monoclinic CsNaZnS₂ (C2/c) (under uniaxial strain of +3% in the [100] direction) was studied in r²SCAN, where its theoretical bandgap equals 3.11 eV.
Within GGA-PBEsol, Cu2ZnPbS4 (P-42m) is found to have a volume per atom of 20.2 Å3/atom.
monoclinic ordered ZrPtSn₀.₂₅Ge₀.₂₅Si₀.₅ (Pm) (under uniaxial strain of -2.4% in the [001] direction) was studied in HSE06, where its maximum distance from Ge to its first-shell neighbors equals 2.673 Å and its mean lateral strain ε_lat equals 0.736 %.
triclinic C₂₂H₁₈Cl₂N₂Pd (P1̄) (at p = 2 GPa) was studied in rVV10 (remark: without LO-TO splitting), where its highest phonon wavenumber at q = 0 (without LO–TO splitting) equals 3140 cm⁻¹.
Within PET-OMat-S (machine-learned potential), orthorhombic ZrCrRh₂ (Pmmm) is found to have a K_0 of 163 GPa.
orthorhombic ordered Mg₀.₅Zn₀.₅LaIn (Cmme) was studied in r²SCAN, where its volume per atom equals 27.8 Å3/atom.
SiTe2 (Pa-3) (-0.8% uniaxial strain along [111]) was studied in HISS, where its average DOS within approximately ±0.4 eV of the Fermi level equals 0.432 states/eV per atom.
Within revTPSS, tetragonal Rh₂Ni₃ (I4/mmm) (remark: doubtful) is found to have a volume per atom of 11.8 Å3/atom.
Within HSE12, cubic Cs₂LiFeC₆N₆ (Fm3̄m) is found to have a maximum local spin moment of 1.033 μB.
Within HSE06, orthorhombic TlPS₃ (Immm) is found to have a threshold energy for strong absorption (10 per micrometer) of 4.098 eV, a R at 589 nm of 16.24 %, a refractive index at 589 nm of 2.350, an optical extinction coefficient at a wavelength of 589 nm of 0.000, a refractive index at 193 nm of 2.024 and an optical extinction coefficient at a wavelength of 193 nm of 1.512.
Within PBEsol+DMFT, orthorhombic Co₆AgAl₂ (Fmmm) is found to have a theoretical bandgap of 0.00 eV.
Within r2SCAN0, rhombohedral Y₆WS₁₂ (R3̄) (-0.8% isotropic strain within the (0001) plane) is found to have a theoretical bandgap of 2.08 eV.